Computed values

Within r2SCAN, an O-vacancy center plus extra H in the near-interface region of the HfO<sub>2</sub>/Si(001) structure (d = 2.7 Å from interface 1 (upper Si(001)/a-HfO<sub>2</sub> interface) into amorphous HfO<sub>2</sub>) (remark: one site in one model; a nearby site is lower; a lower state of another sort isn't counted; a lower structure may be missing; not checked against measurements) is found to have a binding energy of H relative to an interstitial H 6.9 Å into the amorphous HfO<sub>2</sub>, E<sub>F</sub> at midgap of Si (positive = bound) of 0.37 eV and an E<sub>b</sub>,H (positive if bound) w.r.t. interstitial H 6.9 Å into amorphous HfO<sub>2</sub> at E<sub>F</sub> = E<sub>C</sub>(Si) of 1.13 eV.